crystal & symmetry & functional & remark & result & measured \\
\hline
Bi2Hg3Te6 & P31m, No. 157 & r2SCAN+D4 & - & density 7.83 g cm⁻³; energy relative to the most stable decomposition products 43 meV per atom & - \\
Ta2WOs3Si3 & Ima2, No. 46 & PBE & - & average volume per atom 14.7 Å3/atom & - \\
AlPO3 & R-3, No. 148 & r2SCAN+rVV10 & - & total magnetic moment per atom 0.00 μ_B/atom & - \\
Ba2PbHfO6 & P4/mbm, No. 127 & HSE06 & - & total magnetic moment per atom 0.00 μ_B/atom & - \\
alpha-LiVO(PO4) & - & r2SCAN+U & - & largest local moment 0.74 Bohr magnetons; magnetisation μ_0M 0.00 T; energy of the lowest non-ferromagnetic order relative to the ferromagnetic state -1 meV per magnetic atom & - \\
PbBi2ZnTe5 & R3m & r2SCAN+rVV10 & - & density 7.34 g cm⁻³; E_coh per atom 2.82 eV/atom & - \\
RbP2N3S & Pma2, No. 28 & r2SCAN+rVV10 & - & shear modulus G 40 GPa; Young's modulus 99 GPa & - \\
EuB2O2F4 & P1, No. 1 & r2SCAN & the magnetic order is undecided & largest local moment 6.80 Bohr magnetons; magnetisation μ_0M 0.80 T; energy of the lowest non-ferromagnetic order relative to the ferromagnetic state 0.0 meV per magnetic atom & - \\
La2Ni5B4 & C2/m, No. 12 & r2SCAN & - & density 7.34 g cm⁻³; energy relative to the most stable decomposition products 3 meV per atom; E_coh per atom 5.56 eV/atom; electronic DOS g(E_F) 0.42 per eV per atom & - \\
Li6MnFe8O16 & P1, No. 1 & r2SCAN & - & average volume per atom 11.6 Å3/atom & - \\
Cd5S4Cl2 & Cm, No. 8 & r2SCAN & - & ε_elec from r2SCAN 4.62 & - \\
LuMg3N3 & P63/mmc, No. 194 & r2SCAN & - & density 5.41 g cm⁻³; energy relative to the most stable decomposition products 61 meV per atom; E_coh per atom 4.59 eV/atom & - \\
BaV8O20 & P2 & r2SCAN+U & - & calculated energy gap 0.67 eV & - \\
cubic LaAlO3 & - & r2SCAN & - & density 6.54 g cm⁻³; energy relative to the most stable decomposition products -67 meV per atom; E_coh per atom 6.82 eV/atom & LaAlO3 (pseudocubic perovskite, R-3c): density 6.51 g/cm³ (single crystal, 298 K) \\
LaFeIrO6 & P21/m & r2SCAN+U & - & density 6.85 g cm⁻³; energy relative to the most stable decomposition products 36 meV per atom & - \\
Na2TiCl6 & R-3, No. 148 & HSE06 & - & calculated smallest direct gap 3.47 eV & - \\